Calculated properties

| Formula | Space group | System | Theory | Remark | Result | experimental value |
|---|---|---|---|---|---|---|
| intermetallic Pd₂In₃ | P3̄m1 | Pt substituting for Pd, 1 of 12 replaced | r²SCAN | - | lattice constant a 4.549 Å; lattice constant c 5.573 Å; mean distance from the doped site to its 11 nearest neighbours 2.900 Å; change in volume per atom 0.036 % | - |
| Fe2CoPt7Ni4 | P4mm | Cu substituting for Ni (site 3 of 4), 25% Cu | GGA-PBEsol | - | lattice constant a 2.681 Å; lattice constant c 25.48 Å; mean distance from the doped site to its 12 nearest neighbours 2.658 Å; change in volume per atom 0.531 % | - |
| TiAuAl | F-43m | Sc substituting for Ti, 1 in 8 | r²SCAN | - | lattice constant a 6.098 Å; mean distance from the doped site to its 4 nearest neighbours 2.696 Å; change in volume per atom 1.463 % | - |
| intermetallic Ag₅Al₇ | Pm | Au substituting for Ag (site 4 of 5), 1 of 10 replaced | r²SCAN | - | lattice constant a 5.675 Å; lattice constant b 3.951 Å; lattice constant c 9.215 Å; mean distance from the doped site to its 12 nearest neighbours 2.866 Å; change in volume per atom -0.310 % | - |
| indium gallium aluminum phosphide InGa₂AlP₄ | Amm2 | Sb substituting for P (site 6 of 6), 1 of 16 replaced | r²SCAN | - | lattice constant a 3.964 Å; lattice constant b 7.935 Å; lattice constant c 22.47 Å; mean distance from the doped site to its 4 nearest neighbours 2.596 Å; change in volume per atom 2.408 % | - |
| Pb₄Hf₂Ti₂SeO₁₁ | P1 | mid pair | HSE | - | lattice constant a 7.819 Å; lattice constant b 9.204 Å; lattice constant c 10.67 Å; shortest distance between the two Se atoms 3.900 Å | - |
| intermetallic Zr₆MoRh | I4/mmm | - | r²SCAN | - | lattice constant a 4.688 Å; lattice constant c 14.94 Å; density 7.549 g/cm³; mean distance to the nearest neighbour 2.910 Å; shortest distance between two atoms 2.849 Å | - |
| chalcopyrite CdSnAs₂ | I4̄2d | - | r²SCAN | - | lattice constant a 6.153 Å; lattice constant c 12.00 Å | a = 6.092 Å (chalcopyrite, X-ray diffraction) |
| potassium indium bismuth bromide K₂InBiBr₆ | R3 | As substituting for Bi, 1 of 4 replaced | r²SCAN | - | lattice constant a 8.010 Å; lattice constant c 20.63 Å; mean distance from the doped site to its 6 nearest neighbours 2.693 Å; change in volume per atom -2.272 % | - |
| francium lithium magnesium telluride FrLiMgTe₂ | I4̄m2 | Cs substituting for Fr, 1 of 5 replaced | HSE | - | lattice constant a 4.663 Å; lattice constant c 15.95 Å; mean distance from the doped site to its 8 nearest neighbours 4.077 Å; change in volume per atom -0.428 % | - |
| NiCu3Al2 | P3m1 | Pt substituting for Ni (next to 6 Cu and 6 Ni), 16.7% Pt | GGA-PBEsol | - | lattice constant a 2.666 Å; lattice constant c 24.43 Å; mean distance from the doped site to its 12 nearest neighbours 2.616 Å; change in volume per atom 1.054 % | - |
| isoferroplatinum (FePt₃) | - | Li substituting for Pt, 1 of 24 replaced | GGA-PBEsol | not the ground state | lattice constant a 3.848 Å; mean distance from the doped site to its 12 nearest neighbours 2.690 Å; change in volume per atom -0.768 % | - |
| silver aluminum sulfide AgAlS₂ | P3m1 | Na substituting for Ag, 1 of 9 replaced | r²SCAN | - | lattice constant a 3.523 Å; lattice constant c 6.883 Å; mean distance from the doped site to its 4 nearest neighbours 2.671 Å; change in volume per atom 0.790 % | - |
| magnesium nickel oxide Mg₃Ni₅O₈ | R3̄m | - | r²SCAN | not the ground state | lattice constant a 5.937 Å; lattice constant c 14.42 Å | - |
| 3C-Ag | - | - | r²SCAN | - | lattice constant a 4.103 Å | a = 4.09 Å (fcc, 300 K, derived from recommended density) |
| Hg₅S₂Te₃ | F222 | - | r²SCAN | - | lattice constant a 6.336 Å; lattice constant b 6.340 Å; lattice constant c 31.38 Å | - |
| V3W5 | P4/mmm | - | r²SCAN | - | lattice constant a 3.096 Å; lattice constant c 12.35 Å | - |
| intermetallic WFeCo₂ | P4/mmm | Cu substituting for Fe, 1 of 8 replaced | r²SCAN | - | lattice constant a 3.548 Å; lattice constant c 3.602 Å; mean distance from the doped site to its 12 nearest neighbours 2.546 Å; change in volume per atom 0.434 % | - |
| cadmium mercury sulfide CdHg₃S₄ | I4̄2m | Sb substituting for Cd, 1 of 4 replaced | r²SCAN | - | lattice constant a 5.970 Å; lattice constant c 11.94 Å; mean distance from the doped site to its 4 nearest neighbours 2.663 Å; change in volume per atom 2.312 % | - |
| orthorhombic WO₃ | Pbcn | Ru substituting for W, 1 of 8 replaced | r²SCAN | - | lattice constant a 7.453 Å; lattice constant b 7.691 Å; lattice constant c 7.334 Å; mean distance from the doped site to its 6 nearest neighbours 1.910 Å; change in volume per atom -3.532 % | - |
| K₂CdSiTe₄ | - | slab cut parallel to the (100) plane, thickness t ≈ 13 Å (ordered-cell indices) | GGA-PBEsol | - | lattice constant a 7.106 Å; lattice constant b 8.455 Å; mean distance to the nearest neighbour 2.819 Å; height between the outermost atoms 11.40 Å | - |
| barium zinc silicide Ba₂ZnSi₃ | Fmmm | - | r²SCAN | - | lattice constant a 8.352 Å; lattice constant b 10.27 Å; lattice constant c 14.47 Å | - |
| magnesium zirconium nitride MgZr₃N | Pmmm | As substituting for N, 1 of 6 replaced | r²SCAN | - | lattice constant a 3.388 Å; lattice constant b 4.563 Å; lattice constant c 6.485 Å; mean distance from the doped site to its 6 nearest neighbours 2.525 Å; change in volume per atom 4.807 % | - |
| Pb₄Se₃Te | P4/mmm | - | r²SCAN | - | lattice constant a 4.442 Å; lattice constant c 12.54 Å | - |
| AgNCO | R3̄ | Ge substituting for C, with 8.33% germanium | HSE | doubtful: two programs disagree under PBEsol | lattice constant a 16.19 Å; mean distance from the doped site to its nearest neighbour 1.768 Å; change in volume per atom 0.879 % | - |
| hafnium zinc nitride Hf₃Zn₃N | Fd3̄m | S substituting for N, 1 of 4 replaced | r²SCAN | - | lattice constant a 12.09 Å; mean distance from the doped site to its 6 nearest neighbours 2.421 Å; change in volume per atom 3.731 % | - |
| La₄GeTe₃ | Cmmm | S substituting for Te (site 2 of 2), 1 of 12 replaced | r²SCAN | - | lattice constant a 9.125 Å; lattice constant b 12.84 Å; lattice constant c 4.513 Å; mean distance from the doped site to its 6 nearest neighbours 3.040 Å; change in volume per atom -1.779 % | - |
| cubic CdTe | - | Ru substituting for Cd, 1 of 16 replaced | r²SCAN | - | lattice constant a 6.522 Å; mean distance from the doped site to its 4 nearest neighbours 2.631 Å; change in volume per atom -1.597 % | - |
| KClF₆ | R3̄ | - | r²SCAN | - | lattice constant a 7.347 Å; lattice constant c 7.080 Å; density 2.838 g/cm³; mean distance to the nearest neighbour 1.929 Å; shortest distance between two atoms 1.797 Å | - |
| intermetallic Pd₁₂AuBi₃ | P4/mmm | Cu substituting for Pd (site 2 of 5), 1 of 24 replaced | r²SCAN | - | lattice constant a 4.079 Å; lattice constant c 16.11 Å; mean distance from the doped site to its 12 nearest neighbours 2.843 Å; change in volume per atom -0.312 % | - |
| potassium copper hydride KCuH₂ | I4̄2d | - | r²SCAN | - | lattice constant a 5.339 Å; lattice constant c 7.486 Å | - |
| barium hafnium nitride BaHf₃N₄ | P6₃/mmc | Bi substituting for Hf (site 2 of 2), 1 of 18 replaced | r²SCAN | - | lattice constant a 3.293 Å; lattice constant c 23.34 Å; mean distance from the doped site to its 6 nearest neighbours 2.489 Å; change in volume per atom 1.777 % | - |